Computed values

Calculations on an In atom (bonded to 6 O; 3.89 Å from the defect) at an O vacancy holding two H (charge 0; as two H on metals; the missing O was bonded to 2 In and 2 Zn; nearest metals Zn at 2.1 Å, In at 2.3 Å, In at 2.5 Å, In at 3.0 Å and Zn at 3.3 Å) in amorphous indium-zinc oxide (2:1 In:Zn) with LAK on r2SCAN geometries (remark: such values missed their lab check, which had only other elements; a learned potential made the glass; includes a lasting rearrangement of the glass) yield a C_Q(¹¹⁵In) of -75 MHz. Calculations on an In atom (bonded to 6 O; 3.73 Å from the defect) at an O vacancy (charge +2; the missing O was bonded to 1 In and 2 Zn; nearest metals In at 2.2 Å, Zn at 2.3 Å, Zn at 2.5 Å, In at 3.2 Å and In at 3.7 Å) in amorphous In-Zn oxide (In:Zn = 5:1) with r²SCAN (remark: such values missed their lab check, which had only other elements; a learned potential made the glass) yield a C_Q(¹¹⁵In) of -243 MHz and a quadrupole asymmetry parameter η of 0.55. With LAK on r2SCAN geometries, we obtain for an In atom (bonded to 6 O; 3.07 Å from the defect) at an O vacancy (charge +2; the missing O was bonded to 4 In; nearest metals In at 2.2 Å, In at 2.5 Å, In at 2.5 Å, In at 2.6 Å and In at 3.1 Å) in amorphous In-Ga-Zn oxide (In:Ga:Zn = 4:1:1) (remark: such values missed their lab check, which had only other elements; a learned potential made the glass) a C_Q(¹¹⁵In) of -153 MHz. With LAK on r2SCAN geometries, we obtain for an In atom (bonded to 6 O at 2.10 to 2.34 Å) in amorphous indium-zinc oxide (1:1 In:Zn) (defect-free, quenched sample 6) (remark: such values missed their lab check, which had only other elements; a learned potential made the glass) a C_Q(¹¹⁵In) of -264 MHz. Calculations on an In atom (neighbours O at 2.10, 2.11, 2.15 and 2.19 Å; H at 1.90 Å; nearest metal Zn at 3.22 Å; 1.9 Å from the defect) at an O vacancy holding two H (charge +2; as one H on metal and a hydroxyl; the missing O was bonded to 3 In and 1 Zn; nearest metals In at 2.2 Å, In at 2.4 Å, Zn at 2.5 Å, In at 3.1 Å and In at 3.2 Å) in amorphous oxide with a metal composition of In:Ga:Zn = 1:3:6 with r²SCAN (remark: such values missed their lab check, which had only other elements; a learned potential made the glass; the sign means little, as η is near 1) yield a C_Q(¹¹⁵In) of -160 MHz and a quadrupole asymmetry parameter η of 0.91. Calculations on an In atom (bonded to 5 O; to 4 O without the defect; 3.50 Å from the defect) at interstitial H (charge -1; as H on metal; nearest metals In at 1.8 Å, Zn at 2.1 Å, Ga at 2.7 Å, Zn at 3.1 Å and Ga at 3.5 Å) in amorphous oxide with a metal composition of In:Ga:Zn = 3:2:1 with LAK on r2SCAN geometries (remark: such values missed their lab check, which had only other elements; a learned potential made the glass; usually not the lowest form at this charge) yield a C_Q(¹¹⁵In) of -376 MHz. With r2SCAN with semicore states, we obtain for an In atom (bonded to 7 O at 2.12 to 2.37 Å) in amorphous indium-gallium oxide (3:1 In:Ga) (defect-free, quenched sample 5) (remark: such values missed their lab check, which had only other elements; a learned potential made the glass) a C_Q(¹¹⁵In) of 203 MHz. Calculations on an In atom (bonded to 5 O; to 6 O without the defect; 3.44 Å from the defect) at an O vacancy with one H 2.0 Å away (charge -1; as H on metal; the missing O was bonded to 1 In, 1 Ga and 1 Zn; the metals nearest to the vacant site are Zn at 1.6 Å, Ga at 1.7 Å, In at 2.3 Å, Zn at 3.4 Å and In at 3.4 Å) in amorphous oxide with a metal composition of In:Ga:Zn = 5:1:6 with r²SCAN (remark: such values missed their lab check, which had only other elements; a learned potential made the glass; it may ionize in a larger cell; metals trap two of the electrons, and in HSE06 such forms are almost never as stable as charge +1) yield a C_Q(¹¹⁵In) of -267 MHz and a quadrupole asymmetry parameter η of 0.82. Calculations on an In atom (bonded to 4 O; 3.92 Å from the defect) at interstitial H (charge +1; as a hydroxyl; nearest metals Zn at 2.5 Å, In at 2.6 Å, In at 2.7 Å, Zn at 2.9 Å and In at 3.1 Å) in amorphous oxide with a metal composition of In:Ga:Zn = 2:1:2 with HSE06 on r2SCAN geometries (remark: such values missed their lab check, which had only other elements; a learned potential made the glass) yield a C_Q(¹¹⁵In) of -173 MHz. Calculations on an In atom (bonded to 5 O; 3.16 Å from the defect) at an O vacancy holding one H (charge +1; as H on metal; the missing O was bonded to 1 In, 1 Ga and 1 Zn; nearest metals In at 1.7 Å, Zn at 2.1 Å, Ga at 2.4 Å, In at 3.2 Å and In at 3.4 Å) in amorphous oxide with a metal composition of In:Ga:Zn = 2:3:1 with LAK on r2SCAN geometries (remark: such values missed their lab check, which had only other elements; a learned potential made the glass; includes a lasting rearrangement of the glass; the sign means little, as η is near 1) yield a C_Q(¹¹⁵In) of -139 MHz. Calculations on an In atom (bonded to 6 O; 3.87 Å from the defect) at an O vacancy (charge +2; the missing O was bonded to 3 Ga; nearest metals Ga at 1.4 Å, Ga at 2.2 Å, Ga at 2.4 Å, Ga at 3.4 Å and Ga at 3.5 Å) in amorphous In-Ga oxide (In:Ga = 1:5) with HSE06 on r2SCAN geometries (remark: such values missed their lab check, which had only other elements; a learned potential made the glass; the structure isn't a minimum in HSE06; includes a lasting rearrangement of the glass) yield a C_Q(¹¹⁵In) of 195 MHz. Calculations on an In atom (with a share of the trapped electrons; neighbours O at 2.16, 2.17 and 2.19 Å; nearest metal Zn at 2.62 Å; 4.66 Å from the defect) at interstitial H (charge -1; as a hydroxyl; nearest metals Zn at 2.1 Å, Zn at 2.3 Å, Zn at 2.4 Å, In at 2.5 Å and In at 2.7 Å) in amorphous oxide with a metal composition of In:Ga:Zn = 2:1:3 with LAK on r2SCAN geometries (remark: such values missed their lab check, which had only other elements; a learned potential made the glass; the structure isn't a minimum in HSE06; metals trap two of the electrons, and in HSE06 such forms are almost never as stable as charge +1; includes a lasting rearrangement of the glass) yield a C_Q(¹¹⁵In) of -322 MHz and a quadrupole asymmetry parameter η of 0.34. Calculations on an In atom (bonded to 5 O; 3.98 Å from the defect) at an O vacancy with one H 3.2 Å away (charge -1; as H on metal; the missing O was bonded to 3 In and 1 Ga; the metals nearest to the vacant site are Ga at 1.7 Å, In at 1.8 Å, In at 2.5 Å, Ga at 3.6 Å and Ga at 3.7 Å) in amorphous indium-gallium oxide (1:1 In:Ga) with r²SCAN (remark: such values missed their lab check, which had only other elements; a learned potential made the glass; metals trap two of the electrons, and in HSE06 such forms are almost never as stable as charge +1) yield a C_Q(¹¹⁵In) of -376 MHz and a quadrupole asymmetry parameter η of 0.68. With r²SCAN, we obtain for an In atom (bonded to 6 O; to 5 O without the defect; 2.98 Å from the defect) at interstitial H (charge -1; as a hydroxyl; nearest metals In at 2.3 Å, In at 2.6 Å, In at 2.7 Å, In at 2.9 Å and In at 3.0 Å) in amorphous form of In2O3 (remark: such values missed their lab check, which had only other elements; a learned potential made the glass; metals trap two of the electrons, and in HSE06 such forms are almost never as stable as charge +1; includes a lasting rearrangement of the glass; the sign means little, as η is near 1) a C_Q(¹¹⁵In) of -140 MHz and a quadrupole asymmetry parameter η of 0.94. With LAK on r2SCAN geometries, we obtain for an In atom (bonded to 6 O at 2.12 to 2.19 Å) in amorphous oxide with a metal composition of In:Ga:Zn = 10:1:1 (defect-free, quenched sample 6) (remark: such values missed their lab check, which had only other elements; a learned potential made the glass) a C_Q(¹¹⁵In) of 86 MHz. With LAK on r2SCAN geometries, we obtain for an In atom (bonded to 5 O; to 6 O without the defect; 3.90 Å from the defect) at interstitial H (charge -1; as H on metal; nearest metals Ga at 1.5 Å, Ga at 2.8 Å, Ga at 3.0 Å, Ga at 3.3 Å and In at 3.4 Å) in amorphous indium-gallium oxide (1:2 In:Ga) (remark: such values missed their lab check, which had only other elements; a learned potential made the glass; usually not the lowest form at this charge) a C_Q(¹¹⁵In) of 296 MHz. With r2SCAN with semicore states, we obtain for an In atom (bonded to 5 O at 2.07 to 2.20 Å) in amorphous oxide with a metal composition of In:Ga:Zn = 1:4:1 (defect-free, quenched sample 6) (remark: such values missed their lab check, which had only other elements; a learned potential made the glass) a C_Q(¹¹⁵In) of 203 MHz. Calculations on an In atom (with a share of the trapped electrons; neighbours O at 2.11, 2.21, 2.30 and 2.38 Å; nearest metal Zn at 2.86 Å; 1.42 Å from the defect) at an O vacancy with one H 4.1 Å away (charge -1; as H on metal; the missing O was bonded to 1 In and 3 Zn; the metals nearest to the vacant site are In at 1.4 Å, Zn at 1.8 Å, Zn at 2.1 Å, Zn at 2.7 Å and Zn at 3.3 Å) in amorphous In-Zn oxide (In:Zn = 1:3) with r²SCAN (remark: such values missed their lab check, which had only other elements; a learned potential made the glass; it may ionize in a larger cell; metals trap two of the electrons, and in HSE06 such forms are almost never as stable as charge +1) yield a C_Q(¹¹⁵In) of 161 MHz and a quadrupole asymmetry parameter η of 0.38. With LAK on r2SCAN geometries, we obtain for an In atom (bonded to 6 O at 2.13 to 2.34 Å) in amorphous oxide with a metal composition of In:Ga:Zn = 1:2:1 (defect-free, quenched sample 6) (remark: such values missed their lab check, which had only other elements; a learned potential made the glass) a C_Q(¹¹⁵In) of 160 MHz. With HSE06 on r2SCAN geometries, we obtain for an In atom (neighbours O at 2.05, 2.09, 2.15 and 2.18 Å; H at 1.81 Å; nearest metal Zn at 3.08 Å; 1.81 Å from the defect) at interstitial H (charge -1; as H on metal; nearest metals In at 1.8 Å, In at 1.9 Å, In at 3.1 Å, In at 3.3 Å and Ga at 3.4 Å) in amorphous oxide with a metal composition of In:Ga:Zn = 3:1:1 (remark: such values missed their lab check, which had only other elements; a learned potential made the glass; usually not the lowest form at this charge; the sign means little, as η is near 1) a C_Q(¹¹⁵In) of 154 MHz and a quadrupole asymmetry parameter η of 0.93. Calculations on an In atom (bonded to 6 O; to 5 O without the defect; 3.81 Å from the defect) at an O vacancy holding one H (charge -1; as H on metal; the missing O was bonded to 1 In, 1 Ga and 1 Zn; nearest metals Zn at 1.7 Å, In at 1.9 Å, Ga at 2.3 Å, Ga at 2.6 Å and Ga at 3.1 Å) in amorphous form of InGaZnO4 with LAK on r2SCAN geometries (remark: such values missed their lab check, which had only other elements; a learned potential made the glass; it may ionize in a larger cell; metals trap two of the electrons, and in HSE06 such forms are almost never as stable as charge +1) yield a C_Q(¹¹⁵In) of 204 MHz. Calculations on an In atom (bonded to 5 O; 3.37 Å from the defect) at an O vacancy (charge +2; the missing O was bonded to 2 In and 1 Ga; nearest metals Ga at 2.1 Å, In at 2.3 Å, In at 2.4 Å, In at 3.4 Å and In at 3.6 Å) in amorphous indium-gallium oxide (2:1 In:Ga) with LAK on r2SCAN geometries (remark: such values missed their lab check, which had only other elements; a learned potential made the glass) yield a C_Q(¹¹⁵In) of 269 MHz. With LAK on r2SCAN geometries, we obtain for an In atom (bonded to 6 O; 3.48 Å from the defect) at an O vacancy with one H 3.8 Å away (charge -1; as H on metal; the missing O was bonded to 1 Ga and 2 Zn; the metals nearest to the vacant site are In at 1.6 Å, In at 1.8 Å, Zn at 1.9 Å, Zn at 3.5 Å and In at 3.6 Å) in amorphous In-Ga-Zn oxide (In:Ga:Zn = 5:1:3) (remark: such values missed their lab check, which had only other elements; a learned potential made the glass; it may ionize in a larger cell; metals trap two of the electrons, and in HSE06 such forms are almost never as stable as charge +1) a C_Q(¹¹⁵In) of 259 MHz. Calculations on an In atom (bonded to 5 O; 3.84 Å from the defect) at an O vacancy (charge +2; the missing O was bonded to 2 Ga; nearest metals Ga at 1.6 Å, Ga at 2.7 Å, Zn at 2.8 Å, Ga at 3.1 Å and In at 3.5 Å) in amorphous oxide with a metal composition of In:Ga:Zn = 1:3:2 with LAK on r2SCAN geometries (remark: such values missed their lab check, which had only other elements; a learned potential made the glass; includes a lasting rearrangement of the glass) yield a C_Q(¹¹⁵In) of -198 MHz. Calculations on an In atom (with a share of the trapped electrons; neighbours O at 2.14, 2.15 and 2.20 Å; nearest metal Zn at 2.58 Å; 1.81 Å from the defect) at an O vacancy (charge 0; the missing O was bonded to 2 In and 2 Zn; nearest metals In at 1.8 Å, Zn at 1.8 Å, Zn at 2.5 Å, In at 2.7 Å and Zn at 3.1 Å) in amorphous In-Zn oxide (In:Zn = 1:2) with LAK on r2SCAN geometries (remark: such values missed their lab check, which had only other elements; a learned potential made the glass) yield a C_Q(¹¹⁵In) of 410 MHz and a quadrupole asymmetry parameter η of 0.50. Calculations on an In atom (bonded to 5 O; 2.51 Å from the defect) at an O vacancy holding two H (charge 0; as two H on metals; the missing O was bonded to 1 In, 1 Ga and 2 Zn; nearest metals Ga at 1.6 Å, Zn at 1.9 Å, In at 2.5 Å, Zn at 2.7 Å and Zn at 3.4 Å) in amorphous In-Ga-Zn oxide (In:Ga:Zn = 4:2:3) with LAK on r2SCAN geometries (remark: such values missed their lab check, which had only other elements; a learned potential made the glass) yield a C_Q(¹¹⁵In) of -159 MHz.